Mg₂Mn₃O₈ (R-3m)
functional: r²SCAN+SOC
μ_orb of Mn (spins ∥ c): -0.013 μB

C8H8ClN3S (P-1)
functional: r²SCAN+rVV10 shifted to the HSE06 gap
constringence: 9.8

Ni₂Sc₂O₇ (Fd-3m), free holes
functional: HSE06+SOC
thermopower at 900 K for a doping level of 1e+18 cm⁻³: 824 μV K⁻¹
thermopower at 900 K for a doping level of 1e+19 cm⁻³: 626 μV K⁻¹
thermopower at 900 K for a doping level of 1e+20 cm⁻³: 428 μV K⁻¹
thermopower at 900 K for a doping level of 1e+21 cm⁻³: 231 μV K⁻¹

SrSeO₄ (Cmcm), absolute temperature 300 K
functional: r2SCAN
wavenumber below which modes carry 50% of the heat in a polycrystal with 100 nm grains: 64 cm⁻¹

hexagonal InN(0001)A/orthorhombic Cd₂GeAs₄(100) heterojunction
functional: r²SCAN+rVV10 with HSE06 band edges
valence band offset Ev(InN) − Ev(Cd₂GeAs₄): -1.04 eV
conduction band offset Ec(InN) − Ec(Cd₂GeAs₄): -1.09 eV

Ba2AuZn3Ga4 (P-4m2)
functional: r2SCAN
Vzz at the Au nucleus: 5.13 ×10²¹ V/m²
asymmetry parameter of the electric field gradient at Au: 0.00

LuOs₂Si₂ (I4/mmm)
functional: r2SCAN
Vzz at the Os nucleus: 18.0 ×10²¹ V/m²
asymmetry parameter of the electric field gradient at Os: 0.00

Sr₂CoTaO₆ (Fm-3m), absolute temperature 600 K
functional: r²SCAN+U
phonon thermal conductivity (κph): 3.8 W/(m K)
κL (isotopically pure): 3.8 W/(m K)
polycrystalline lattice thermal conductivity (100 nm grain size): 3.5 W/(m K)
thermal diffusivity α (lattice only): 1.1 mm²/s
heat-capacity-weighted phonon–phonon linewidth in per cent of frequency: 5.0
cubic-to-harmonic force ratio in percent at classical thermal displacements: 19